Simulation summary

| Crystal | Case | Theory | Remark | Energy of the adsorbed products relative to the separated reactants [eV] |
|---|---|---|---|---|
| a-SiO₂ with an OH site density of 4.1 sites/nm² | reaction O-H* + Ru(C6H6)(chd) → O-Ru(C6H6)(chd·H)* (Ru(C6H6)(chd) = (benzene)(1,3-cyclohexadiene)ruthenium), 1.45 nm² periodic slab model | HSE06-D3(BJ)//r²SCAN+rVV10 | not checked against measurements; one patch of a glass that a learned potential made; the slab has a lower form | -1.33 |